Computed values

| formula | case | functional | remark | mixing energy relative to isostructural NbWS4 and NbWTe4 sheets [meV atom⁻¹] |
|---|---|---|---|---|
| Nb1 S3 Te1 W1 | 2D slab | GGA-PBE | doubtful: it includes the strain energy of another functional's geometry | 20.06 |